{"formula": "Se3Cl2", "sg": "P2_1/c", "case": "uniaxial [100] strain of +2.4%, laterally clamped", "xc": "PBEsol+D3(BJ)", "remark": "doubtful", "harmonic mean of the directional hole effective masses [m₀]": 1.427}
{"formula": "Li2PbMgP2O8", "sg": "P-3", "case": "in the Li2BaMgP2O8 lattice", "xc": "DFT-PBE", "remark": "doubtful", "harmonic mean of the directional hole effective masses [m₀]": 4.553}
{"formula": "Ta2SnTiO8", "sg": "I-42m", "xc": "DFT-PBE", "remark": "doubtful", "harmonic mean of the directional hole effective masses [m₀]": 4.652}
{"formula": "Cd2HgZn3Te6", "sg": "P3m1", "xc": "DFT-PBEsol", "harmonic mean of the directional hole effective masses [m₀]": 0.137}
{"formula": "Zn4SSe2Te", "sg": "P3m1", "case": "+2.4% (0001) biaxial strain, out-of-plane dimension fixed", "xc": "DFT-PBE", "remark": "doubtful: the gap is so narrow that the bands may be inverted", "harmonic mean of the directional hole effective masses [m₀]": 0.234}
{"formula": "LaY2GaO6", "sg": "P3m1", "xc": "DFT-PBEsol", "remark": "doubtful", "harmonic mean of the directional hole effective masses [m₀]": 6.022}
{"formula": "SnCd3Br8", "sg": "P-6m2", "xc": "rev-vdW-DF2", "harmonic mean of the directional hole effective masses [m₀]": 1.541}
{"formula": "CdBr2", "case": "sheet, on the lattice of CdCl2", "xc": "DFT (LDA)", "harmonic mean of the directional hole effective masses [m₀]": 0.656}
{"formula": "Hf3N4", "sg": "Fd-3m", "xc": "DFT-PBEsol", "remark": "doubtful", "harmonic mean of the directional hole effective masses [m₀]": 0.626}
{"formula": "GaAl3N4", "sg": "Cm", "xc": "PBE+D3", "harmonic mean of the directional hole effective masses [m₀]": 0.664}
{"formula": "Y2ScInN4", "sg": "Cm", "xc": "DFT-PBE", "harmonic mean of the directional hole effective masses [m₀]": 0.552}
{"formula": "K4AgAuBi2", "sg": "C2/m", "xc": "LAK", "harmonic mean of the directional hole effective masses [m₀]": 1.253}
{"formula": "vacancy-ordered double perovskite Cs2PdBr6", "xc": "WC", "remark": "doubtful", "harmonic mean of the directional hole effective masses [m₀]": 1.207}
{"formula": "Ti4Pt3NiGe4", "sg": "R3m", "xc": "DFT (r2SCAN)", "harmonic mean of the directional hole effective masses [m₀]": 0.735}
{"formula": "ScInN2", "sg": "Cm", "xc": "RPBE", "remark": "doubtful", "harmonic mean of the directional hole effective masses [m₀]": 1.385}
{"formula": "ilmenite-type MgSnO3", "sg": "R-3", "xc": "DFT-PBE", "harmonic mean of the directional hole effective masses [m₀]": 1.940}